DFT results

rev-vdW-DF2//r2SCAN+rVV10 gives the reaction [C2H5O]* + MoCl5 → Cl* + [C2H5O]MoCl4 at a full inhibitor layer of ethanol (bound by EtOH + OH* → C2H5O* + H2O; 3.4 per nm²) on amorphous SiO2 with 4.1 OH per nm² (1.45 nm² cell) (remark: not checked against measurements; one patch of a glass that a learned potential made; the slab has a lower form) an energy of the transition state with respect to the separated reactants of 0.48 eV, an E$_{a}$ from the adsorbed state of 1.03 eV, a reaction energy before product desorption, relative to the separated reactants of -0.70 eV and a reaction energy to the fully separated products, referenced to the separated reactants of 0.01 eV.

r2SCAN+rVV10 gives the reaction MoCp2H2 → MoH(C5H5)2* + H* (MoCp2H2 = bis(cyclopentadienyl)dihydridomolybdenum) on bare Ru(0001) (1.01 nm² cell) (remark: this method missed its lab check on barriers; a higher saddle may lie on the way; a lower path may exist; a structure isn't fully relaxed) an energy of the transition state with respect to the separated reactants of -2.48 eV.

rev-vdW-DF2//r2SCAN+rVV10 predicts that the reaction O-[C3H9Si]* + Hf(NMe2)4 → O-Hf(NMe2)3* + [C3H9Si]NMe2 (Hf(NMe2)4 = tetrakis(dimethylamido)hafnium) at a full inhibitor layer of (dimethylamino)trimethylsilane (bound by SiMe3(NMe2) + H* → SiC3H9* + C2H7N; 2.0 per nm²), less one molecule per cell, on β-Si$_{3}$N$_{4}$(0001) slab carrying 6.0 OH and 6.0 NH surface groups per nm² (1.50 nm² cell) (remark: not checked against measurements; an unconfirmed saddle; the slab has a lower form) has an energy of the transition state with respect to the separated reactants of 1.36 eV and an E$_{a}$ from the adsorbed state of 2.45 eV.